formula; symmetry; case; functional; remark; result
ordered Ta0.375Nb0.625; No. 123; -; r2SCAN; -; energy of formation 0.00 eV/atom
Ge3P4; P-43m; (100) surface; the study of adsorption in HSE06 (starting from r2SCAN's structures); at this coverage; adsorption energy of C by HSE06 4.85 eV
Ag7Cd4Ge4NiS16; No. 1; -; r2SCANh; -; "density 4.77 g/cm³; energy above competing phases 16 meV/atom"
N3ScY2; No. 164; -; r2SCANh; -; energy of formation -2.00 eV/atom
TiS; P-6m2; (11-20) surface; LDA; -; surface energy 2.19 J/m2
CrIr2V; No. 123; (111) face; r2SCAN; -; work function 4.77 eV
AlMg4Sc3; No. 71; -; PBEsol; -; "shear modulus 31 GPa; Young's modulus 77 GPa"
Hf2MoSi2; P4/mbm; -; r2SCAN; -; calculated band gap 0.00 eV